DFT results

| compound | case | theory | Zn-F distance at the transition state (a bond that the reaction forms) [Å] | O-H distance at the transition state (a bond that the reaction forms) [Å] | fluorine–hydrogen separation in the transition state for the bond that breaks [Å] | oxygen–zinc separation in the transition state for the bond that breaks [Å] |
|---|---|---|---|---|---|---|
| hydroxylated wurtzite ZnO(10-10), with 3.0 terminal OH, 3.0 bridging OH and 3.0 H2O per nm² | etch step *Zn + *OH + HF(g) → *Zn-F + H2O(g) (HF turning OH into H2O), 1.34 nm² cell | r²SCAN+rVV10 | 2.56 | 1.08 | 1.29 | 2.06 |